Calculated properties

formula, symmetry, system, method, remark, formation energy [eV]
Al₅CoMoTi, "P4/mmm, tetragonal", "neutral Ti vacancy (V_Ti), vs. pure elements, 32 atoms/cell", r2SCAN+rVV10, doubtful: it includes the strain energy of another functional's geometry, 2.64
Al₁₀MoW, "P312, trigonal", "neutral Mo on the Al site (Mo_Al) (site 5 of 5), vs. pure elements, 36 atoms/cell", PET-OMat-S (machine-learned potential), -, 1.03
lead zirconate titanate 50/50 (Pb₂ZrTiO₆), "P4mm, tetragonal", "neutral O vacancy (V_O) (next to 1 Ti), vs. pure elements, 30 atoms/cell", DFT (PBE), doubtful: it includes the strain energy of another functional's geometry, 4.94
GeBi₂Te₄, "R3̄m, rhombohedral", "neutral Cu at an interstitial site (Cuᵢ), vs. pure elements, 28 atoms/cell", rVV10, -, 0.92
AgReO4, I41/a, "neutral O vacancy, 24-atom cell, from the pure elements", SevenNet-0 (machine-learned potential), -, 3.31
zirconium(III) chloride (ZrCl₃), "P6₃/mcm, hexagonal", "neutral N at an interstitial site (Nᵢ), Cl-rich limit, 24-atom supercell", PBE+D3(BJ), -, 1.44
HfTi7Si8, Pm, "neutral Ti vacancy (site 6 of 7), 32-atom cell, from the pure elements", DFT (r2SCAN), -, 3.50
ZrHf₂Se₆, "C2/m, monoclinic", "neutral Hf vacancy (V_Hf), vs. pure elements, 27 atoms/cell", r2SCAN+D3(BJ), "doubtful: the cell, or its vacuum, may be too small for this result", 7.57
SnGe7, Pmm2, "neutral Sn-on-Ge antisite (site 1 of 7), 32-atom cell, Sn-rich", MACE-MPA-0 (machine-learned potential), -, 0.24
Ga₄Mn, "Im3̄m, cubic", "neutral Ga interstitial (Gaᵢ), Mn-rich limit, 30-atom supercell", SevenNet-0 (machine-learned potential), -, 0.52
ZnHgSSe, "P3m1, trigonal", "neutral S vacancy (V_S) (site 2 of 4), vs. pure elements, 48 atoms/cell", RPBE, doubtful: it includes the strain energy of another functional's geometry, 1.28
In₄Te₂SeS, "P3m1, trigonal", "neutral Te on the In site (Te_In) (site 1 of 4), vs. pure elements, 32 atoms/cell", PET-OMat-S+D3(BJ) (machine-learned potential), -, 1.91